Simulation summary

Q: What does HSE12 give for In substituting for Pd in PdGa4Al (space group I4/mcm) (1 in 4) (remark: doubtful)?
A: The density of states within about 0.4 eV of the Fermi level is 0.222 states/eV per atom.

Task: estimate the DFT (PBEsol) result for neutral antisite indium on the magnesium sublattice in Mg3Rh3In (space group R-3m, No. 166) (28-site supercell).
Answer: density of states within about 0.4 eV of the Fermi level 0.282 states/eV per atom

Q: What does r2SCAN meta-GGA give for a neutral missing carbon atom (site 4 of 5) in NbWSi3C5 (space group P3m1, No. 156) (40-site supercell)?
A: The density of states within about 0.4 eV of the Fermi level is 0.236 states/eV per atom.

Q: What does MACE-MPA-0 (machine-learned potential) give for V7Pt (space group I4/mmm, No. 139)?
A: The volume is 13.6 Å³ per atom.

Q: What does r²SCAN+rVV10 give for aluminium selenide (Al2Se3) (space group P3m1, No. 156)?
A: The formation energy is -0.98 eV per atom.
Experiment gives Al2Se3 (phase not stated) a formation enthalpy of -542.7 kJ/mol (298 K).

Task: estimate the PBEsol+D3(BJ) result for a (001) film of BaSnBi2 (thickness: approx. 9 Å, indexing: ordered cell, substitution: P for outermost Bi) (remark: doubtful: the cells may differ in a second way, such as a distortion that only some of them made, so their differences needn't come from the stated change).
Answer: density of states within about 0.2 eV of the Fermi level 0.613 states/eV per atom

Q: What does TM give for ZrPtNi2Pd2 (space group Imm2, No. 44)?
A: The volume is 14.3 Å³ per atom.

Q: What does DFT-LDA give for monoclinic barium bismuthate (space group C2/m, No. 12)?
A: The formation energy is -2.24 eV per atom.

Task: estimate the HSE06 hybrid DFT result for neutral antisite silicon on the copper sublattice (site 1 of 3) in Sr2NiCu3Si2 (space group P3m1, No. 156) (32-site supercell, all Δμ = 0 relative to the elemental phases) (remark: doubtful: it includes the strain energy of another functional's geometry).
Answer: formation energy 0.34 eV

Task: estimate the r2SCAN meta-GGA result for the (110) surface plane of B19 WIr (5.9 Å thick layer).
Answer: mean distance to the nearest neighbour 2.558 Å, distance between the film's outermost nuclei 4.469 Å and shortest distance between two atoms 2.497 Å

Q: What does r2SCAN meta-GGA give for the (010) surface plane of Ga3NAsSb (space group Cm, No. 8) (7.6 Å thick layer)?
A: The ionization potential is 5.15 eV.

Task: estimate the r2SCAN meta-GGA result for a neutral missing niobium atom in Ti3Ta4NbC4 (space group P3m1, No. 156) (48-site supercell).
Answer: mean outward shift of the defect site's first shell of neighbours 0.062 Å and largest shift of a host atom 0.097 Å